DFT results

Q: What does HSE06 give for B3AsSe6 (P31m, #157)?
A: The calculated band gap is 1.40 eV.

Q: What does the Wannier-Mott model (on r2SCAN's masses and permittivity) give for Sc3Ga5O12 (P21, #4) (remark: by the Wannier-Mott model)?
A: The calculated Eb of the optical-gap exciton is 0.30 eV.

Task: estimate the r²SCAN result for BeAlB (F-43m).
Answer: localised surface plasmon Q factor (−ε1/ε2) for 250 nm light 0.41, R(250 nm) 71 %, daylight transmittance at a film thickness of 10 nm 63 % and ΔR between polarizations at 250 nm 0 points

Task: estimate the r2SCAN+rVV10 result for CsSb3Te2 (Cm, #8).
Answer: formation energy from the elements -0.35 eV per atom

Task: estimate the r²SCAN result for TiAlB4 (P6/mmm, #191).
Answer: formation energy from the elements -0.52 eV per atom

Task: estimate the r2SCAN+rVV10 result for CaTeBrF (P2221).
Answer: calculated smallest direct gap 0.47 eV

Q: What does r2SCAN, for the best-conducting or the mean polarisation give for SrPb2Sn (P3m1, #156) (remark: above a zero of ε1 at 0.38 eV that is too damped to count)?
A: The lowest plasmon energy for the electric field along the most conductive direction or averaged over directions is 12.23 eV.

Q: What does r2SCANh give for Zn4Ge3Mo3O16 (Pmc21, #26)?
A: The formation energy from the elements is -1.88 eV per atom.

Q: What does anisotropic Eliashberg theory in PBEsol give for NaAcRh4 (F-43m, #216)?
A: The Tc (aniso. Eliashberg) is 19.3 K.

Task: estimate the r2SCAN+rVV10 result for BaAuSb2 (P4/nmm).
Answer: magnetization M 0.00 μ_B/atom

Q: What does r²SCAN give for Cs2WO4 (caesium tungstate) (Pnma, #62) (remark: without LO-TO splitting)?
A: The highest-frequency Γ mode without LO–TO splitting is 938 1/cm.

Task: estimate the r²SCAN result for Nb6SnTe (Pm-3, #200).
Answer: transport spin polarization (negative if minority spins dominate) 0.0 %

Q: What does r2SCAN with the coupling to phonons give for Ba4NiPtAu2 (Pmm2, #25)?
A: The Sommerfeld constant γ from r2SCAN is 16.49 mJ/(mol K²).

Q: What does PBE give for ZrOs2 (I4/mmm, #139)?
A: The D_calc is 15.60 g/cc, the energy relative to competing phases is 569 meV per atom, the cohesive energy Ec is 7.49 eV per atom and the DOS at the Fermi level is 1.00 per eV per atom.

Task: estimate the r2SCAN+rVV10 result for LiSr2ReN4 (P21/m, #11).
Answer: D_calc 6.00 g/cc, energy relative to competing phases -163 meV per atom and cohesive energy Ec 5.15 eV per atom

Task: estimate the r²SCAN result for CrB-type vanadium monoboride.
Answer: r2SCAN electron-phonon resistivity at 300 K in the lowest-resistivity direction 8.86 micro-ohm cm, ratio of the largest to the smallest principal resistivity calculated with r2SCAN 1.53, ρph(77 K) from Ziman's resistivity formula 0.36 micro-ohm cm, phonon-limited (1/ρ)(dρ/dT) at T = 300 K from r2SCAN 0.49 % per K, r2SCAN Drude scattering time τ at 300 K 28.1 fs and unscreened plasma frequency ωp from the r²SCAN functional 4.15 eV

Task: estimate the r²SCAN result for K2Cd2GeAs (P4mm, #99).
Answer: ρ(300 K) for 8 nm × 8 nm wire from r2SCAN 25.1 micro-ohm cm

Task: estimate the r²SCAN result for Ti2AlSi3 (Amm2, #38).
Answer: solar absorptance αs (flat surface) 47 %, localised surface plasmon Q factor (−ε1/ε2) for 250 nm light 0.00, R(250 nm) 54 % and daylight transmittance at a film thickness of 10 nm 21 %

Task: estimate the r²SCAN result for Tl3SI (P4mm).
Answer: magnetization M 0.00 μ_B/atom

Q: What does PBEsol give for Mg2AuSn2 (P-4m2, #115) (wavelength: 633, thickness: 10)?
A: The minimum plasma energy over polarizations is 5.67 eV, the R(633 nm) is 56 %, the localised surface plasmon Q factor (−ε1/ε2) for 633 nm light is 0.35, the CIE L* is 79, the a* (+ red, − green) is 3 and the yellowness (b*) is -5.

Task: estimate the r2SCAN+rVV10 result for ThTe2I2 (C2/m, #12).
Answer: formation energy from the elements -1.17 eV per atom

Task: estimate the r2SCAN+rVV10 result for NbS2ICl (P-1, #2).
Answer: D_calc 4.21 g/cc, energy relative to competing phases 6 meV per atom and cohesive energy Ec 4.16 eV per atom

Q: What does HSE06 give for monoclinic copper germanium sulphide (no spin)?
A: The cell volume per atom is 18.7 Å3/atom.

Task: estimate the r²SCAN result for eulytite (bismuth orthosilicate) (remark: without LO-TO splitting).
Answer: highest-frequency Γ mode without LO–TO splitting 984 1/cm